1. Bi$_2$SnSe$_4$ [No. 166]: HSE06 with spin-orbit coupling SOC-induced band gap narrowing (HSE06) 0.60 eV
2. Na3N [Pm-3m]: HSE06 with spin-orbit coupling SOC-induced band gap narrowing (HSE06) 0.00 eV
3. TlBiTe$_2$ [No. 166]: HSE06 with spin-orbit coupling SOC-induced band gap narrowing (HSE06) 0.67 eV
4. Li3ScCuGa3 [R3m]: HSE06 with spin-orbit coupling SOC-induced band gap narrowing (HSE06) 0.00 eV